{"compound": "wurtzite Al₀.₆₇Sc₀.₃₃N co-doped with Hf on 8.33% of cation sites and C on 8.33% of anion sites", "system": "zero stress, one Al₂₈Sc₁₆Hf₄C₄N₄₄ special quasirandom structure (SQS)", "method": "LDA", "static permittivity perpendicular to c (at fixed strain)": 10.77, "static permittivity along c (at fixed strain)": 18.16}
{"compound": "La-doped wurtzite Zn₀.₆₇Mg₀.₃₃O with La on 4.17% of cation sites and charge-compensating vacancies on 2.08% of cation sites", "system": "zero stress, one Zn₂₉Mg₁₆La₂O₄₈ special quasirandom structure (SQS)", "method": "r2SCAN", "remark": "not checked against measurements", "static permittivity perpendicular to c (at fixed strain)": 7.90, "static permittivity along c (at fixed strain)": 9.92}
{"compound": "wurtzite GaN with 4.17% Be and 4.17% Si on the cation sublattice", "system": "zero stress, one Ga₄₄Be₂Si₂N₄₈ special quasirandom structure (SQS)", "method": "PBEsol", "remark": "not checked against measurements", "static permittivity perpendicular to c (at fixed strain)": 10.14, "static permittivity along c (at fixed strain)": 11.23}
{"compound": "wurtzite ZnS with Cd on 16.7% of the cation sites", "system": "stress-free, one quasi-random Zn40Cd8S48 cell", "method": "PBEsol", "remark": "not checked against measurements", "static permittivity perpendicular to c (at fixed strain)": 8.87, "static permittivity along c (at fixed strain)": 9.43, "optical permittivity perpendicular to c": 6.04, "optical permittivity along c": 6.17}